compound  space group  case  method  remark  result
4H-silicon carbide  -  F substitutional on C next to an As substitutional on Si, 4H polytype, charge +1, spin 1/2, on the hexagonal site of Si and the quasi-cubic site of C, about C1 symmetry, nucleus: Si with 4 C at 1.88 to 1.90 Å, 3.11 Å from the atom with the most spin  PBEsol on HSE06 geometries  -  spin density integrated over the atom's Voronoi cell 0.011 electrons
ZrSi2 (zirconium disilicide)  No. 63  freestanding 0.84-nm-diameter nanowire oriented along the [001] direction, longitudinal transport at 300 K, one 12-atom Zr4Si8 unit per period  PBEsol on rescaled r2SCAN geometries  not checked against measurements  Sharvin conductance 2.98 G₀; Sharvin conductance per unit cross section G_Sh/A 0.429 ×10¹⁵ S/m²; area-normalized ballistic conductance relative to bulk 1.14; (σ/τ)/(σ/τ)_bulk at equal constant τ 0.418; majority-spin fraction of the ballistic conductance 51 %
CHCHCCHCHCHCO adsorbed on Rh(100)  -  -  rev-vdW-DF2  this method missed its lab check  formation energy w.r.t. CH4(g) + H2O(g) + H2(g) 5.63 eV
Ru (ruthenium)  No. 194  under [2-1-13] uniaxial tensile stress  DFT (PBEsol)  -  true tensile stress at 1% strain 5.30 GPa; true tensile stress at 2.5% strain 12.5 GPa; true tensile stress at 5% strain 22.5 GPa
LaAlO3 in non-crystalline form  -  reaction Al-O + H2 → Al-H + H-O of one molecule with one Al-O bond, for cleavage of an individual 1.76 Å Al–O bond chosen for a low-lying transition state, target Al bearing 4 O, departing O shared by 1 Al and 3 La at 84°, 123° and 131° to that bond  r2SCAN+rVV10  a learned potential made the glass; other bonds change too; the attacked bond doesn't fully break; a higher saddle may lie on the way  ZPE correction to the TS energy (relative to the gas-phase molecule and the empty glass) 0.09 eV
sphalerite (zinc sulphide)  -  interstitial H atom next to an Al substitutional on Zn, charge 0, C3v symmetry, local vibrational mode: the 3rd highest of 5, 2-fold degenerate  r2SCAN meta-GGA  -  ω_harm 425 cm-1; harmonic frequency calculated in the 64-atom host supercell with one k-point 423 cm-1
TaP  I41md  free-standing 2.85 nm thick (001) film, 20 atomic layers, unlike faces with the top one Ta-terminated  r2SCAN meta-GGA  this method missed its lab check on elements' work functions; magnetic here, unlike the bulk, perhaps spuriously  work function Φ averaged over both faces 4.76 eV
unsupported 6-cation-layer Hf0.5Zr0.5O2 (010) slab cleaved from the centrosymmetric orthorhombic Pbcn phase  -  hkl relative to a 4.9 Å × 5.7 Å × 5.2 Å cell, alternating Hf and Zr cation planes, each surface covered with 1 H2O per 26 Å² cell  HSE06 on r2SCAN+rVV10 geometries  the same calculation in r2SCAN+rVV10 missed its lab check; the bare film is only metastable; it may have no barrier to the lower form; only metastable  energy of adsorption on the initially bare film, per H2O (negative when energetically favoured) -1.164 eV
fluorinated m-HfO2(001) with 7.6 bridging F/nm²  -  N atom (bonded to N) of intact adsorbed N2O, coverage = 0.95/nm2  r2SCAN ΔSCF on r2SCAN+rVV10 geometries  its lab check passed, but had no case like this; one of several forms of this termination; the surface is metastable, as it has a lower form; less sure, as electrons probably drifted into a level that the hole pulls down  N 1s binding energy (referenced to the vacuum level of the adsorbate-free surface, calibrated to one measured line) 408.11 eV
bare (111) facet of bixbyite-structured Y2O3  -  ligand transfer O* + Hacnac → O-H* + acnac* (acnac = 4-iminopent-2-en-2-olate), which hands acnac to a top Y atom (originally bonded to 5 O), 1.94 nm² slab cell  ωB97M-V//r2SCAN+rVV10  not checked against measurements; the ligand ends on another atom  reaction energy with the separated reactants as the zero of energy -2.63 eV
sinoite (disilicon dinitride oxide)  -  antisite O on the N sublattice next to an Al substitutional on Si, charge +1, spin 1/2, about C1 symmetry, nucleus: Al with 2 O at 1.67 to 1.85 Å and 2 N at 1.78 to 1.90 Å, part of the defect, 1.9 Å from the atom with the most spin  HSE06 hybrid DFT  -  quadrupole coupling constant C_Q(²⁷Al) -14.7 MHz; asymmetry parameter η 0.79; spin density integrated over the atom's Voronoi cell -0.005 electrons; N_s↑ − N_s↓ in the atom's PAW sphere -0.003 electrons; spin-up minus spin-down p occupation in the atom's PAW sphere -0.006 electrons; d-orbital spin population in the atom's PAW sphere 0.001 electrons
gaseous NMe2  -  name: dimethylaminyl radical  r2SCAN-D4//ωB97X-D3(BJ)  not checked against measurements  adiabatic IP (cation undergoes rearrangement) 5.99 eV
H–Si(100)(2×1) with one Si–H bond per dimer atom  -  C atom (in C3H8N; bonded to 3 H and N) of the adsorbed product of the step Si-H* + Hf(NEtMe)4 → Si-NEtMe* + HfH(NEtMe)3, coverage = 0.85/nm2  r2SCAN ΔSCF on r2SCAN+rVV10 geometries  not checked against measurements; the product may have lower forms  carbon 1s core-electron binding-energy shift relative to C bonded to 3 H and N in gaseous Hf(NEtMe)4, averaged over 4 such atoms -0.57 eV; ground-state (initial-state) contribution to the C 1s binding-energy shift relative to C bonded to 3 H and N in gaseous Hf(NEtMe)4, averaged over 4 such atoms 0.58 eV; ΔE_FS(C 1s) vs. ⟨C(3 H, N)⟩ over 4 atoms in Hf(NEtMe)4(g) -1.15 eV
alpha-cristobalite SiO2 (101) surface, single silanol coverage 4.9 /nm²  -  reaction O-VO(OiPr)2* + H → O-VO(OiPr)(OCMe2)* + H2 (hydrogen abstraction by a radical; following O-H* + VO(OiPr)3 → O-VO(OiPr)2* + iPrOH; the grafted V is bonded to one O of the surface), in-plane supercell area 1.63 nm²  transition-state theory on RPBE//r2SCAN+rVV10  not checked against measurements  lg(r/s⁻¹) per free surface site, gas → TS, 1 Torr, 100 °C 5.5; lg(r/s⁻¹) per free surface site, gas → TS, 1 Torr, 200 °C 5.5; lg(r/s⁻¹) per free surface site, gas → TS, 1 Torr, 300 °C 5.6; lg(r/s⁻¹) per free surface site, gas → TS, 1 Torr, 400 °C 5.6
the gas-phase dissociation AcOtBu → CH3C(O)OC(CH3)2 + CH3  -  parent molecule: tert-butyl acetate  CCSD(T)//ωB97X-D3(BJ)  not checked against measurements  BDE at 0 K 3.77 eV
amorphous InGaO_x (In/Ga = 3/1)  -  O atom (bonded to 1 In and 2 Ga at 1.92 to 2.13 Å), defect-free quenched configuration #7  HSE06 on r2SCAN geometries  such values missed their lab check; a learned potential made the glass  ¹⁷O quadrupole coupling constant (C_Q) 2.84 MHz
amorphous InZnO_x (In/Zn = 1/5)  -  O atom (bonded to 1 In and 2 Zn; 2.76 Å from the defect) at interstitial H (charge +1; as a hydroxyl; nearest metals Zn at 2.4 Å, Zn at 2.4 Å, Zn at 2.6 Å, Zn at 2.6 Å and In at 2.7 Å)  r2SCAN meta-GGA  such values missed their lab check; a learned potential made the glass  ¹⁷O quadrupole coupling constant (C_Q) 3.00 MHz; electric field gradient asymmetry parameter 0.75
elementary step CH3OH* → CH3* + OH* over Ir(111) in the presence of 2.9 preadsorbed CH2CHCH2 species per nm²  -  slab cell with a surface area of 1.03 nm²  rev-vdW-DF2  the program warned about an electronic state; a lower path, on which other bonds change too, may exist  transition-state C–O bond length for the bond being broken 2.29 Å; transition-state imaginary-mode wavenumber with immobile slab atoms, sign dropped 377 cm-1; net Bader charge of the adsorbate at the transition state -0.31 e; ZPE(TS) − ZPE(reactant state) -0.14 eV
bare tetragonal SrTiO3(001), TiO2-ended  -  ordered monolayer of the alcohol C18H38O (R-OH → RO* + H*, R = octadecyl, H* on a surface anion), 3.3 molecules per nm², 1 per cell  BEEF-vdW on rev-vdW-DF2 geometries  not checked against measurements  average reaction energy per adsorbate (uncoated surface and gas as reference, negative = favourable) -2.47 eV
transition state of the first step in aqueous-phase Si-O cleavage of the SiO2 model compound Si(OH)F2-OSiH3 by H2O  -  no further explicit waters, etchant at 1 mol/L, associative path; at this point: Si-O forms  B3LYP-D4/C-PCM  -  silicon–oxygen separation along the bond to the leaving group 1.612 Å; imaginary-mode frequency ν_i (magnitude) 133 cm-1; Si-O distance (forming bond) 2.310 Å; angle of the bond being formed to the leaving-group bond 80 degrees
diamond (carbon)  -  interstitial N atom, spin-polarized, total moment 1 μB at charge state 0 and 0 μB at charge state -1  r2SCAN meta-GGA  this method missed its lab check  acceptor ionization energy (0/-) 3.50 eV; E_c − ε(0/-) 0.86 eV
fcc Cu with Co at its Σ27 (115)[1-10] symmetric tilt grain boundary  -  dopant on Cu site, 1.0 dopant atoms/nm²  LDA + Landauer transport  the same calculation in r2SCAN missed its lab check on pure metals' clean boundaries; may depend on the cell's size; the solute hardly binds there; the solute's site lies off the boundary plane; what a magnetic solute adds depends strongly on the functional; may not be converged; the boundary changed form in its last relaxation  spin-up channel area-specific resistance 0.253 fΩ m²; specific resistance for spin-down electrons 0.589 fΩ m²
beta-Ga2O3  C2/m  Be on Ga's site next to Li on Ga's site, in its lowest form at each charge  HSE06 hybrid DFT  the supercell may bias an open shell's anisotropy; not checked against measurements  formation energy change ΔE_form at the VBM for defect charge -2 and a -1.5% hydrostatic change in cell volume -50 meV; formation energy change ΔE_form at the VBM for defect charge -2 and a +1.5% hydrostatic change in cell volume 32 meV; strain-induced shift in formation energy under -2% in-plane biaxial strain on (001), q = -2, E_F = E_VBM -76 meV; strain-induced shift in formation energy under +2% in-plane biaxial strain on (001), q = -2, E_F = E_VBM -257 meV; formation energy change ΔE_form at the VBM for defect charge -2 (uniaxial stress ∥ [100], -1% strain) 16 meV; formation energy change ΔE_form at the VBM for defect charge -2 (uniaxial stress ∥ [100], +1% strain) -28 meV
polar orthorhombic ZrO2(111) thin film (space group Pca2_1) with silver (111) top and bottom electrodes shorted together  -  MFM stack with abrupt interfaces, single-domain FE of 6 cation layers, FCC silver strained to the FE lattice, P counted from nonpolar cubic fluorite  LDA on r2SCAN+rVV10 geometries  the same calculation in HSE06 missed its lab check; the electrode is strained by up to 6.2%  n-type Schottky barrier with polarisation pointing away from the interface 1.43 eV; n-type Schottky barrier with polarisation pointing towards the interface 0.95 eV; Φ_p (P pointing away from the interface) 2.38 eV; depth of the valence-band maximum below the electrode Fermi level (P toward the interface) 2.85 eV
five-coordinate site of α-AlF3(01-12)  -  reaction Al* + 3 F* + 2 H2O(g) → Al vacancy + AlF(OH)2(g) + 2 HF(g) at a top Al atom (originally bonded to 5 F), 1.92 nm² slab cell  RPBE//r2SCAN+rVV10  r2SCAN+rVV10 missed its lab check on which materials etch  ΔE_overall per atom removed 4.19 eV
reaction Ni(iPr-amd)2(g) → Ni(s) + 2 CH3CH(CH3)NCHCH3(g) + 2 C2H2(g) + 2 HCN(g) + 3 H2(g)  -  iPr-amd: N,N'-diisopropylacetamidinate  ωB97M(2) with measured sublimation enthalpies  the same calculation in ωB97M-V missed its lab check  reaction enthalpy at 298 K 8.22 eV
amorphous In-Ga-Zn-O (In:Ga:Zn = 1:4:1)  -  Ga atom (bonded to 4 O; 3.54 Å from the defect) at an O vacancy holding one H (charge +1; as H on metal; the missing O was bonded to 1 In and 3 Ga; nearest metals Ga at 1.9 Å, Ga at 2.1 Å, Ga at 2.5 Å, In at 2.5 Å and Ga at 3.2 Å)  LAK on r2SCAN geometries  such values missed their lab check; a learned potential made the glass  gallium-71 quadrupolar coupling C_Q 13.7 MHz
intermediate species in the vapor-phase ligand exchange of Ti(CH3)Cl3 with AlH(CH3)2 producing TiH(CH3)Cl2 and Al(CH3)2Cl  -  spin multiplicity 1, containing both the breaking and the forming bonds  ωB97X-D3(BJ)  -  d(Al–Cl) for the bond formed by the reaction 2.25 Å; Mayer bond order of the new Al–Cl bond made by the reaction 0.66
wurtzite gallium nitride  No. 186  Si substitutional on Ga next to a Mg substitutional on Ga, charge 0, C1 symmetry, local vibrational mode: the 3rd highest of 9, mainly a stretch of N-Si  HSE06 at r2SCAN's lattice  may lie within the host's longitudinal optical band  ω_harm 774 cm-1
protonolysis reaction Ta(OH)3Br2(g) + H2O(g) → Ta(OH)4Br(g) + HBr(g)  -  -  PW6B95-D3(BJ)//ωB97X-D3(BJ)  the same calculation in ωB97M-V missed its lab check on activation energies  enthalpy of the singlet transition state for step 1 of 2 relative to the separated reactants at 298 K -9.8 kJ mol⁻¹
amorphous In-Ga-Zn-O (In:Ga:Zn = 5:1:6)  -  O atom (bonded to 2 In and 2 Zn; 3.24 Å from the defect) at interstitial H (charge -1; as H on metal; nearest metals Zn at 1.6 Å, In at 2.0 Å, Zn at 2.4 Å, Zn at 2.6 Å and Zn at 3.2 Å)  r2SCAN meta-GGA  not checked against measurements; a learned potential made the glass; usually not the lowest form at this charge; includes a lasting rearrangement of the glass; without the cell's charged background, about 0.2 eV higher per unit of positive charge; with the core hole its sign may differ  O 1s binding energy shift without final-state effects, relative to the O average in the defect-free film 0.27 eV; initial-state ΔBE(O 1s) vs. the same atom without the defect 0.11 eV
interstitial H near the interface of HfO2/SiO2 on Si0.75Ge0.25(001) strained to Si  -  0.0 Å into the Si0.75Ge0.25 from interface 1, the upper (001) face of Si0.75Ge0.25 against SiO2, bonded to 1 Ge + 1 Si at charge +1, bonded to 1 Si at charge -1  HSE06 hybrid DFT  one site in one model; this method missed its lab check  isotropic 73Ge hyperfine parameter at the most spin-polarized atom in charge state 0 -112.6 MHz